Computed values

[r2SCAN+U shifted to the HSE06 gap] Na2CoSi4O10 (P-1): n(589 nm) at 34° from the b axis = 1.58, n(589 nm) at 12° from the a axis = 1.58, refractive index n for 589 nm light polarised at 24° to the c axis = 1.59
[r2SCAN shifted to the HSE06 gap] MgTiSiO5 (Cc): index of refraction along b at a wavelength of 589 nm = 1.89, RI at 589 nm (almost normal to the bc plane) = 1.90, refractive index n for 589 nm light polarised at 4° to the c axis = 2.02
[r2SCAN+U+rVV10 shifted to the HSE06 gap] monoclinic CsNaCoBr4 (P21/m, No. 11): index of refraction along b at a wavelength of 589 nm = 1.76, n(589 nm) at 4° from the a axis = 1.76, refractive index approximately perpendicular to (001) at a wavelength of 589 nm = 1.78
[r2SCAN shifted to the HSE06 gap] CaGe(PO4)2 (C2/m): index of refraction along b at a wavelength of 589 nm = 1.67, n(589 nm) at 17° from the a axis = 1.67, refractive index n for 589 nm light polarised at 14° to the c axis = 1.71
[r2SCAN shifted to the HSE06 gap] Nd3Tb(PO4)4 (Cm): refractive index n for 589 nm light polarised at 41° to the c axis = 1.72, index of refraction along b at a wavelength of 589 nm = 1.73, n(589 nm) at 49° from the a axis = 1.81
[r2SCAN+rVV10 shifted to the HSE06 gap] monoclinic RbBeBr3 (C2/m, No. 12): refractive index n for 589 nm light polarised at 44° to the c axis = 1.75, n(589 nm) at 46° from the a axis = 1.78, index of refraction along b at a wavelength of 589 nm = 1.78
[r2SCAN+rVV10 shifted to the HSE06 gap] Rb4Ce3PuS8 (R-3m): refractive index perpendicular to the c axis at 589 nm = 2.15, refractive index for 589 nm light polarised parallel to the c-axis = 1.99
[r2SCAN shifted to the HSE06 gap] triclinic AcCuOsO6 (P1, No. 1): refractive index n for 589 nm light polarised at 33° to the c axis = 2.07, n(589 nm) at 38° from the a axis = 2.59, RI (λ = 589 nm, close to the ac-plane normal) = 3.24
[r2SCAN shifted to the HSE06 gap] monoclinic RaPa(PO4)2 (C2/c, No. 15): RI at 589 nm (almost normal to the bc plane) = 1.74, refractive index n for 589 nm light polarised at 6° to the c axis = 1.76, index of refraction along b at a wavelength of 589 nm = 1.77
[r2SCAN shifted to the HSE06 gap] SrZn2As2 (P-3m1): refractive index perpendicular to the c axis at 589 nm = 3.87, refractive index for 589 nm light polarised parallel to the c-axis = 3.68
[r2SCAN+U shifted to the HSE06 gap] CuMn2Fe3(PO4)6 (P1): refractive index n for 589 nm light polarised at 59° to the c axis = 2.27, refractive index n for 589 nm light polarised at 33° to the c axis = 2.47, n(589 nm) at 14° from the b axis = 2.68
[r2SCAN+U shifted to the HSE06 gap] monoclinic BaWF6 (C2/m, No. 12): refractive index n for 589 nm light polarised at 44° to the c axis = 1.58, index of refraction along b at a wavelength of 589 nm = 1.63, n(589 nm) at 19° from the a axis = 1.64
[r2SCAN shifted to the HSE06 gap] Rb2Cu2TiS4 (P42/mcm): refractive index perpendicular to the c axis at 589 nm = 2.50, refractive index for 589 nm light polarised parallel to the c-axis = 2.24
[r2SCAN+rVV10 shifted to the HSE06 gap] monoclinic PtGe2Te2Se2 (C2/m, No. 12): n(589 nm) at 52° from the a axis = 4.48, refractive index n for 589 nm light polarised at 26° to the c axis = 4.80, index of refraction along b at a wavelength of 589 nm = 5.28
[r2SCAN+U shifted to the HSE06 gap] monoclinic KCo2ScF8 (C2/m, No. 12): n(589 nm) at 10° from the a axis = 1.47, index of refraction along b at a wavelength of 589 nm = 1.48, refractive index approximately perpendicular to (001) at a wavelength of 589 nm = 1.49
[r2SCAN+rVV10 shifted to the HSE06 gap] triclinic AgC3O2N4H3 (P-1, No. 2): n(589 nm) at 45° from the a axis = 1.67, n(589 nm) at 35° from the b axis = 1.79, refractive index at 589 nm for light polarized in a second direction, also 45° from a = 1.93
[r2SCAN+rVV10 shifted to the HSE06 gap] tetragonal KBa2AsO (P4/mmm, No. 123): refractive index perpendicular to the c axis at 589 nm = 2.88, refractive index for 589 nm light polarised parallel to the c-axis = 2.89
[r2SCAN shifted to the HSE06 gap] warwickite MgGaO(BO3): refractive index for 589 nm light polarised parallel to the a-axis = 1.77, index of refraction along b at a wavelength of 589 nm = 1.73, refractive index for 589 nm light polarised parallel to the c-axis = 1.75
[r2SCAN shifted to the HSE06 gap] orthorhombic Cs2MgSn (Cmcm, No. 63): refractive index for 589 nm light polarised parallel to the a-axis = 2.69, index of refraction along b at a wavelength of 589 nm = 3.83, refractive index for 589 nm light polarised parallel to the c-axis = 4.22
[r2SCAN shifted to the HSE06 gap] tetragonal KBS2O8 (P4/ncc, No. 130): refractive index perpendicular to the c axis at 589 nm = 1.59, refractive index for 589 nm light polarised parallel to the c-axis = 1.57
[r2SCAN shifted to the HSE06 gap] SbO(AsO4) (C2/c): refractive index for 589 nm light polarised parallel to the a-axis = 1.81, index of refraction along b at a wavelength of 589 nm = 1.82, refractive index at 589 nm normal to the ab plane = 1.85
[r2SCAN+rVV10 shifted to the HSE06 gap] BiAuSe2 (R-3m): refractive index perpendicular to the c axis at 589 nm = 4.00, refractive index for 589 nm light polarised parallel to the c-axis = 3.86
[r2SCAN shifted to the HSE06 gap] trigonal ErAcNpO6 (P-31c, No. 163): refractive index perpendicular to the c axis at 589 nm = 2.05, refractive index for 589 nm light polarised parallel to the c-axis = 1.93
[r2SCAN+rVV10 shifted to the HSE06 gap] ZrSe2S (P21/m): refractive index at 589 nm normal to the ab plane = 3.09, index of refraction along b at a wavelength of 589 nm = 3.28, refractive index for 589 nm light polarised parallel to the a-axis = 4.10
[r2SCAN+rVV10 shifted to the HSE06 gap] orthorhombic C8H8HgN4S2 (Fdd2, No. 43): refractive index for 589 nm light polarised parallel to the a-axis = 1.86, index of refraction along b at a wavelength of 589 nm = 1.99, refractive index for 589 nm light polarised parallel to the c-axis = 1.89
[r2SCAN+U shifted to the HSE06 gap] orthorhombic CaNi2O3(O2) (Pmmn, No. 59): refractive index for 589 nm light polarised parallel to the a-axis = 3.50, index of refraction along b at a wavelength of 589 nm = 2.70, refractive index for 589 nm light polarised parallel to the c-axis = 2.10
[r2SCAN+rVV10 shifted to the HSE06 gap] Ag2(NH3)4SO4 (P-421c): refractive index perpendicular to the c axis at 589 nm = 1.67, refractive index for 589 nm light polarised parallel to the c-axis = 1.79; vs observed: refractive index = 1.6104 (single crystal, in the basal plane, 293 K), refractive index = 1.6899 (single crystal, along c, 293 K)
[r2SCAN shifted to the HSE06 gap] rhombohedral AlMo4S8 (R3m, No. 160): refractive index perpendicular to the c axis at 589 nm = 3.57, refractive index for 589 nm light polarised parallel to the c-axis = 3.51
[r2SCAN shifted to the HSE06 gap] rhombohedral Ba2NF (R3m, No. 160): refractive index perpendicular to the c axis at 589 nm = 2.43, refractive index for 589 nm light polarised parallel to the c-axis = 2.39
[r2SCAN shifted to the HSE06 gap] KH4F5 (I41/a): refractive index perpendicular to the c axis at 589 nm = 1.30, refractive index for 589 nm light polarised parallel to the c-axis = 1.29
[r2SCAN+rVV10 shifted to the HSE06 gap] Rb2ZrCl8 (C2/m): index of refraction along b at a wavelength of 589 nm = 1.68, n(589 nm) at 22° from the a axis = 1.69, refractive index n for 589 nm light polarised at 45° to the c axis = 2.01
[r2SCAN+U shifted to the HSE06 gap] rhombohedral CoPdO3 (R-3, No. 148): refractive index perpendicular to the c axis at 589 nm = 3.68, refractive index for 589 nm light polarised parallel to the c-axis = 3.56